Simulation summary

crystal	system	method	remark	result
bare Ru(0001) surface	band of the C-H stretch of CH2 bonded to C and three Ru (the lower in wavenumber of 2 such; one mode per cell) at the reacting site before the step Et* + H* → C2H6 (earlier: C2H6 dissociates at a bond to H), 1.0 nm² per periodic cell	PBEsol	not checked against measurements	IR intensity per cell with the field normal to the surface 3.0 km/mol
β-Si3N4(0001) with 6.0 NH2 and 6.0 NH per nm², after 6.0 exchanges per nm² of NH2 for Cl	one impact of a neutral 50 eV Ar atom, incident along the normal, aimed at a point 0.1 Å from the highest Si atom, on a line that passes 1.00 Å from Cl 1.7 Å above the top and 0.10 Å from Si 0.1 Å below the top, slab at 0 K, at the moment of the greatest force on the projectile	HSE06 on r²SCAN geometries	not checked against measurements; one trajectory, not a mean	potential energy referenced to the undisturbed surface and a distant projectile 16.18 eV
amorphous In-Zn oxide (In:Zn = 5:1)	O atom (neighbours In at 2.12 Å (which has 5 O), In at 2.17 Å (5 O), In at 2.22 Å (6 O)), defect-free, quenched sample 6, 1 eV broadening, energy scale calibrated to ZnO's measured peak	r²SCAN with half a core hole	not checked against measurements; a learned potential made the glass	absolute height of the 1st of 2 peaks in the oxygen K-edge absorption spectrum 1.44 Mb; X-ray absorption cross-section σ at the 2nd of 2 O K-edge peaks 0.88 Mb
rhombohedral TiBaO₃	Li at an interstitial site, μi = μi(pure element) for every species	HSE06	a lower state may be missing; not checked against measurements	defect formation energy at mid-gap -0.53 eV; ground-state defect charge for EF − EV = Eg/2 1 e; formation energy in the +1 charge state with the Fermi level at the valence band maximum -2.61 eV
a-InGaZnO (In:Ga:Zn = 1:3:6)	O atom (bonded to 2 Ga and 1 Zn; 2.73 Å from the defect) at an O vacancy (charge 0; the missing O was bonded to 2 Ga and 1 Zn; nearest metals Ga at 1.5 Å, Ga at 1.6 Å, Zn at 2.4 Å, Ga at 3.3 Å and Zn at 3.5 Å)	r2SCAN	not checked against measurements; a learned potential made the glass; with the core hole its sign may differ	O 1s BE shift (initial state only) vs. mean O BE of the defect-free film -0.12 eV; initial-state oxygen 1s core-electron binding energy minus that of the same atom without the defect 0.07 eV
amorphous SiO₂ with 1.4 free OH groups per nm²	one impact of a neutral 25 eV Ne atom, incident along the normal, aimed at a point 0.1 Å from the highest Si atom, on a line that passes 1.28 Å from O at the top and 1.96 Å from H 0.1 Å above the top, slab at 0 K	r²SCAN molecular dynamics	not checked against measurements; one trajectory, not a mean; a learned potential made the glass	angle of reflection θr of Ne relative to the normal 54 degrees; Ne scattering angle on reflection (0 = undeflected) 126 degrees
baddeleyite (ZrO₂)	F–F complex (Fᵢ–F_O), charge +1, spin 1/2, on the O site with 3 Zr at a mean 2.09 Å, about C1 symmetry, nucleus: O with 1 F at 2.09 Å and 3 Zr at 2.16 to 2.29 Å, with the most spin	HSE06	-	¹⁷O isotropic hyperfine coupling constant -49.6 MHz; axial component of the ¹⁷O hyperfine tensor, (A∥ − A_iso)/2 -122 MHz; oxygen-17 quadrupole coupling constant (QCC) -12.6 MHz; ηQ 0.14; Voronoi atomic spin population ρ 0.785 electrons; spin-up minus spin-down s occupation in the atom's PAW sphere 0.012 electrons
w-AlN	vacancy–Y complex (V_Al–Y_Al), charge 0, spin 3/2, about Cs symmetry, nucleus: Y with 5 N at 2.15 to 2.61 Å, part of the defect, 4.28 Å from the atom with the most spin	DD-PBE0 on HSE06 geometries	the isotropic part lacks core polarization	⁸⁹Y Fermi contact coupling a_iso 1.93 MHz; ⁸⁹Y uniaxial hyperfine constant (A∥ − a_iso)/2 -0.58 MHz